Simulation summary

At the r2SCAN on HSE06 geometries level, interstitial F next to interstitial H in monoclinic ZrO2 (space group P21/c) (charge -1, spin 1/2, about C1 symmetry, nucleus: Zr with 7 O at 2.05 to 2.28 Å, 5.74 Å from the atom with the most spin) (remark: hardly checked against measurements for such a metal; this charge is never the stable one; much of the isotropic part may be the PAW potential's error; the isotropic part is numerically unsure by about 3 MHz; the orbital term is left out, and may be large; the isotropic part lacks core polarization; in a test radical the isotropic part was over 25% off the all-electron value) shows an isotropic ⁹¹Zr hyperfine coupling a of -5.36 MHz.